Crystal & Symmetry & System & Theory & Remark & Work function [eV] \\
\hline
Sc$_3$Rh$_4$Zn & R$\bar{3}$m, no. 166 & (10$\bar{1}$0) slab, 6.4 Å film & HISS & - & 3.72 \\
BaPd$_2$Al$_5$ & Immm, no. 71 & (010) slab, 11.0 Å film & HSE06 & - & 3.41 \\
Ir$_2$PtGe$_4$ & C2/m, no. 12 & (001) slab, 11.3 Å film & PBEsol & - & 4.75 \\
Heusler HfNi$_2$Al & - & (110) slab, 8.5 Å film & PBEsol & - & 4.10 \\
NiSeS & - & N substituting for S in a sheet, 25% N & LDA & - & 5.06 \\
Be$_4$B & P4/nmm, no. 129 & (100) slab, 6.7 Å film & r²SCAN & - & 4.70 \\
TaMn$_4$Al$_3$ & P4/mmm, no. 123 & (110) slab, 6.3 Å film & r²SCAN+rVV10 & - & 4.60 \\
Ag$_3$In & Pmmn, no. 59 & (100) slab, 9.4 Å film & r²SCAN & - & 4.43 \\
V$_4$GaGe & P4/mmm, no. 123 & (101) slab, 11.7 Å film & r²SCAN & doubtful & 3.15 \\
Nb$_3$MoRu$_2$ & P4/mmm, no. 123 & (110) slab, 9.0 Å film & PBEsol & - & 4.60 \\
SrAgCu$_2$Sb$_2$ & P$\bar{3}$m1, no. 164 & (10$\bar{1}$0) slab, 15.2 Å film & PBEsol & - & 4.43 \\
Ca$_5$Pd$_2$ & C2/c, no. 15 & (001) slab, 7.6 Å film & r²SCAN+D3(BJ)-ATM & - & 2.87 \\
MnAsSe & P21/c & (001) surface, 5.3 Å film & HSE06 & doubtful & 4.75 \\
BaAgSi & P6$_3$/mmc, no. 194 & (11$\bar{2}$0) slab, 4.4 Å film & r²SCAN+SOC & - & 2.86 \\
Ti$_3$Sn & Cmcm, no. 63 & (010) slab, 15.6 Å film & r²SCAN & - & 4.01 \\
CaRhN & P4/mmm, no. 123 & (110) slab, 12.6 Å film & r²SCAN & doubtful & 3.49 \\
TiCoSi$_4$ & R$\bar{3}$m, no. 166 & (11$\bar{2}$0) slab, 7.2 Å film & LDA & - & 4.75 \\
GeSeTe & P2$_1$/m, no. 11 & two-dimensional crystal, 2 layers & r²SCAN+rVV10 & - & 4.60 \\
Pd$_6$Au$_5$In & Immm, no. 71 & (001) slab, 18.7 Å film & r²SCAN & - & 5.16 \\
BaAuIn$_3$ & I4mm, no. 107 & (100) slab, 7.1 Å film & v2-sregTM & - & 3.62 \\
HfV$_2$Ga$_4$ & I4/mmm, no. 139 & (101) slab, 16.0 Å film & r²SCAN+D3(BJ)-ATM+SOC & - & 4.68 \\
AuAg$_4$ & - & (110) thin film, about 9 Å thick ({210} on the underlying cubic axes) & HSE06 & - & 4.09 \\
Ag$_4$Al$_3$ & Immm, no. 71 & (100) slab, 6.1 Å film & HSE06 & - & 4.11 \\
Zr$_4$NiCu & P4/mcc, no. 124 & (101) slab, 4.0 Å film & HISS+SOC & - & 3.53 \\